DFT results

compound	system	functional	remark	result
nitrogen on the oxygen site near the interface of a-Al2O3 on a-InGaZn4O7	z = 2.2 Å into a-InGaZn4O7 (z = 0 at interface 1), bonding neighbors: 4 Zn	r²SCAN	one site in one model; a metastable level in HSE06; the glass itself may hold the carrier; the same calculation in HSE06 missed its lab check	thermodynamic charge-state transition energy (+1/0) measured from the valence band top of amorphous InGaZn4O7 0.07 eV
interstitial oxygen near the interface between amorphous HfO2 and the underlying amorphous InGaZn4O7	interface 1, depth 2.4 Å into a-HfO2, CN(Hf) = 3 and CN(O) = 1 for charge +2, CN(Hf) = 4 for charge -2	HSE	one site in one model; one charge is only metastable; includes a wider rearrangement of the stack; the defect moves or rebonds away from this site; not converged with the cell's size; this method missed its lab check	thermodynamic charge-state transition energy (0/-1) measured from the valence band top of amorphous InGaZn4O7 2.95 eV; conduction band minimum of amorphous InGaZn4O7 minus the (0/-1) charge transition level -0.48 eV; thermodynamic charge-state transition energy (0/-1) measured from the valence band top of amorphous HfO2 2.77 eV; conduction band minimum of amorphous HfO2 minus the (0/-1) charge transition level 2.78 eV